A vacancy of Ga next to a vacancy of N in wurtzite GaN (P63mc) (net spin 1 μB at charge -1 and 0 μB at charge -2) was studied in r²SCAN + one-dimensional multiphonon theory with HSE06 coupling (remark: such values missed their lab check badly, and real capture can be far faster), where its σn(T = 300 K) for direct multiphonon capture of an electron at a defect of charge -1 equals 3.2e-19 cm².